Simulation summary

At the r²SCAN level, Ge<sub>2</sub>Si<sub>2</sub>C (R3m) (+1.2% biaxial strain parallel to (0001)) shows a lattice strain Δd/d<sub>0</sub> of the (0001) planes of -0.436 %.
According to WC, CsC<sub>2</sub> (I4/mmm) has a V/N of 27.6 Å^3/atom.
At the HISS level, ordered BaPdSi<sub>1.5</sub>Ge<sub>1.5</sub> (C2) shows a theoretical energy band gap of 0.00 eV.
According to r²SCAN, AlBAsSb (Pmm2) (+1% biaxial strain parallel to (001)) has an electronic density of states near the Fermi level (within about 0.2 eV) of 0.033 states/eV per atom, an energy relative to the unstrained structure of 1.858 meV/atom and a direction-averaged in-plane stress σ<sub>ip</sub> (positive for tension) of 1.432 GPa.